Simulation summary

SrBiSe2F(112) [P4/nmm], top layer SrSe, then Bi, from the bulk band edges; HSE06; ionization potential (IP): 4.9 eV